First-principles data

UCaBa2O6 (space group #225) was studied in an independent-particle absorption spectrum (r2SCAN, shifted to HSE06's gap), where its photon energy at which absorption reaches 1 per μm equals 4.92 eV, its electronic permittivity by independent particles equals 3.77, its Abbe number equals 37.4, its spread of the onset of absorption between polarisations equals 0.00 eV and its calculated height of the onset of absorption above the band gap equals 0.77 eV.
Within r2SCAN with independent particles and G0W0's gap, where absorption reaches 1 per μm, BaGaSnH (space group P3m1) is found to have a photon energy at which absorption reaches 1 per μm of 0.83 eV.
Within an independent-particle absorption spectrum (r2SCAN, shifted to HSE06's gap), TiK2O3 (space group #63) is found to have a photon energy at which absorption reaches 1 per μm of 5.23 eV, an electronic permittivity by independent particles of 3.18, a Abbe number of 36.3, a spread of the onset of absorption between polarisations of 0.92 eV, an absorption coefficient at 240 nm of 0.00 per μm and a calculated height of the onset of absorption above the band gap of 0.03 eV.
CuLiCO3 (space group #63) was studied in r2SCAN+rVV10 with independent particles and HSE06's gap, where absorption reaches 1 per μm (remark: 1.02 eV above the gap), where its photon energy at which absorption reaches 1 per μm equals 3.73 eV.